First-principles data

amorphous InGaZnO4, O atom (bonded to 2 In, 1 Ga and 1 Zn at 1.89 to 2.30 Å), pristine, quenched model 1
functional: LAK on r2SCAN geometries
remark: such values missed their lab check; a learned potential made the glass
electric quadrupole coupling constant C_Q of the O-17 nucleus: -2.64 MHz